{"formula": "Σ99 (557)[1-10] symmetric tilt grain boundary in fcc Cu", "xc": "r²SCAN", "remark": "a lower structure may exist; may depend on the cell's size", "d_min(Cu-Cu) [Å]": 2.36}